Calculated properties

alpha-cristobalite SiO$_2$ (101) surface, single silanol coverage 4.9 /nm², reaction O-Fe(C5H5)* + O3 → O-Fe(C5H5O3)* (oxidant's insertion; following O-H* + FeCp2 → O-Fe(C5H5)* + CpH; the grafted Fe is bonded to one O and one OH of the surface), 1.63 nm² supercell
functional: transition-state theory on r2SCAN+rVV10
remark: not checked against measurements; a barrierless path may exist; one determinant describes ozone poorly
log₁₀ of the first-order rate constant for crossing the barrier from an intermediate, in s⁻¹, at 100 °C: 8.1
log₁₀ of the first-order rate constant for crossing the barrier from an intermediate, in s⁻¹, at 200 °C: 8.9
log₁₀ of the first-order rate constant for crossing the barrier from an intermediate, in s⁻¹, at 300 °C: 9.5
log₁₀ of the first-order rate constant for crossing the barrier from an intermediate, in s⁻¹, at 400 °C: 9.8